First-principles data

formula & symmetry & system & functional & remark & result \\
\hline
ClCsFH & Ima2 & (010) surface, 6.9 Å thick & PBEsol & - & ionization energy 6.77 eV \\
dhcp Al & P63/mmc & (0001) surface, 11.7 Å film & WC & doubtful & DOS within ~0.2 eV of E$_F$ 0.464 states/eV per atom \\